Calculated properties

According to r2SCAN+rVV10, BaZnB2O5 (space group C2) has an ε(0) of 7.3. According to r2SCAN+rVV10, ZrGeTe3Se (space group P2_1/m) has an average volume per atom of 30.2 Å^3/atom.